Task: estimate the RPBE on rescaled r²SCAN geometries result for the V_Al–He complex in scandium trialuminide [Pm-3m] (remark: not checked against measurements).
Answer: common logarithm of the vacancy content per matrix atom that puts half of the He in He–vacancy complexes at 100 °C -23.3, common logarithm of the vacancy content per matrix atom that puts half of the He in He–vacancy complexes at 400 °C -13.4 and common logarithm of the vacancy content per matrix atom that puts half of the He in He–vacancy complexes at 800 °C -8.8

Task: estimate the r²SCAN+rVV10 on rescaled r²SCAN geometries result for the V_N–He complex in titanium mononitride [Fm-3m] (remark: not checked against measurements).
Answer: common logarithm of the vacancy content per matrix atom that puts half of the He in He–vacancy complexes at 100 °C -23.1, common logarithm of the vacancy content per matrix atom that puts half of the He in He–vacancy complexes at 400 °C -13.5 and common logarithm of the vacancy content per matrix atom that puts half of the He in He–vacancy complexes at 800 °C -9.0